Computed values

| crystal | symmetry | method | optical absorption per unit volume of a small spherical particle in water between 400 and 700 nm [μm²/μm³] | optical absorption per unit volume of a small spherical particle in water between 700 and 1350 nm [μm²/μm³] |
|---|---|---|---|---|
| Gd2Co2Hg | No. 65 | DFT-r2SCAN | 18 | 6.6 |
| BaSrCuGe2Si | Fmmm | DFT-r2SCAN | 12 | 4.9 |